Calculated properties

At the PBEsol on r2SCAN+rVV10 geometries level, the short-circuited ZrB2/wz-GaN/ZrB2 heterostructure (Zr-terminated electrodes, all layers (0001)-oriented) (8 cation planes thick, AlB2-type ZrB2 strained to fit the film, abrupt single-domain model) (remark: the same calculation in HSE06 missed its lab check; carriers spilled into the film in r2SCAN+rVV10, so barriers and fields reflect a pinned band edge, not the interface; in GaN, electron barriers came out too high and hole barriers too low) shows a Φn (P pointing away from the interface) of -1.01 eV, a conduction-band offset from the electrode Fermi level (P toward the interface) of 0.37 eV, a φBp at the interface where P points from the electrode into the film of 2.89 eV and a depth of the valence-band maximum below the electrode Fermi level (P toward the interface) of 1.51 eV. At the LDA on r2SCAN+rVV10 geometries level, a shorted capacitor of polar (Pca21) Hf0.5Zr0.5O2 (001) between IrAl(110) electrodes (8 cation planes thick, ordered alloy, CsCl-type IrAl strained to fit the film, abrupt single-domain model, polarization counted from cubic fluorite) (remark: the same calculation in HSE06 missed its lab check) shows a Φn (P pointing away from the interface) of 1.84 eV, a conduction-band offset from the electrode Fermi level (P toward the interface) of 1.84 eV, a φBp at the interface where P points from the electrode into the film of 2.16 eV and a depth of the valence-band maximum below the electrode Fermi level (P toward the interface) of 2.17 eV.